| crystal | system | theory | remark | result |
|---|---|---|---|---|
| gaseous WMe5 | name: pentamethyltungsten | ωB97M-V//ωB97X-D3(BJ) | - | W 5d weight in the hole orbital created by vertical ionization 87 %; H 1s weight in the hole orbital created by vertical ionization 10 %; RMS radius of the orbital vacated by vertical ionization 1.5 Å |
| gaseous WCl4(NH2) | name: amidotetrachlorotungsten | ωB97M-V//ωB97X-D3(BJ) | - | W 5d weight in the hole orbital created by vertical ionization 65 %; Cl 3p weight in the hole orbital created by vertical ionization 28 %; RMS radius of the orbital vacated by vertical ionization 1.7 Å |
| gaseous W(OH)3 | name: trihydroxotungsten | ωB97M-V//ωB97X-D3(BJ) | a ground state's spin is unsure | W 5d weight in the hole orbital created by vertical ionization 81 %; O 2p weight in the hole orbital created by vertical ionization 12 %; RMS radius of the orbital vacated by vertical ionization 1.3 Å |
| gaseous WFCl3 | name: trichlorofluorotungsten | ωB97M-V//ωB97X-D3(BJ) | - | W 5d weight in the hole orbital created by vertical ionization 63 %; Cl 3p weight in the hole orbital created by vertical ionization 29 %; F 2p weight in the hole orbital created by vertical ionization 4 %; RMS radius of the orbital vacated by vertical ionization 1.7 Å |
| gaseous WSCl3 | name: trichlorosulfidotungsten | ωB97M-V//ωB97X-D3(BJ) | - | W 5d weight in the hole orbital created by vertical ionization 62 %; Cl 3p weight in the hole orbital created by vertical ionization 28 %; S 3p weight in the hole orbital created by vertical ionization 7 %; proportion of the orbital losing an electron on vertical ionization that is not described by the free atoms' occupied shells 4 %; RMS radius of the orbital vacated by vertical ionization 1.7 Å |
| gaseous WO2Cl | name: chlorodioxotungsten | ωB97M-V//ωB97X-D3(BJ) | - | W 5d weight in the hole orbital created by vertical ionization 57 %; W 6s weight in the hole orbital created by vertical ionization 27 %; O 2p weight in the hole orbital created by vertical ionization 11 %; RMS radius of the orbital vacated by vertical ionization 1.4 Å |
| gaseous WCl4Br | name: bromotetrachlorotungsten | ωB97M-V//ωB97X-D3(BJ) | - | W 5d weight in the hole orbital created by vertical ionization 62 %; Cl 3p weight in the hole orbital created by vertical ionization 26 %; Br 4p weight in the hole orbital created by vertical ionization 9 %; RMS radius of the orbital vacated by vertical ionization 1.8 Å |
| gaseous W(C2H4)(CO)5 | name: pentacarbonyl(ethylene)tungsten | ωB97M-V//ωB97X-D3(BJ) | - | W 5d weight in the hole orbital created by vertical ionization 63 %; O 2p weight in the hole orbital created by vertical ionization 19 %; C 2p weight in the hole orbital created by vertical ionization 14 %; RMS radius of the orbital vacated by vertical ionization 1.9 Å |